Y4C2I5 (space group C2/m) | r2SCAN+rVV10 | spin polarisation of the current, negative for the minority spin: 0.0 % | root-mean-square Fermi velocity: 4.34 10⁵ m/s | lowest plasma frequency of any direction: 0.51 eV | resistivity times mean free path: 79.2 10⁻¹⁶ Ω m² | resistivity times mean free path, along the best axis: 30.8 10⁻¹⁶ Ω m² | resistivity times mean free path, along the worst axis: 734.2 10⁻¹⁶ Ω m²
TiSnO4 (space group Cmm2) | r2SCAN | energy above competing phases: 24 meV/atom
TlBiO2 (space group P2) | HSE06 | volume: 22.0 Å³/atom
RbIr4Si3 (space group P4/mmm) | PBEsol | phonon-limited resistivity at 300 K along the best direction: 9.33 μΩ cm | ratio of the highest to the lowest resistivity by direction: 5.42 | phonon-limited resistivity at 77 K by Ziman's formula: 2.15 μΩ cm | rise of the phonon-limited resistivity with temperature at 300 K: 0.37 % per K | Drude lifetime of the electrons at 300 K: 23.6 fs | plasma energy in PBEsol: 4.02 eV